First-principles data

Task: estimate the DFT-PBEsol result for NbTi3C4 (space group Cmmm).
Answer: density of states N(E) averaged over approximately EF ± 0.2 eV 0.254 states/eV per atom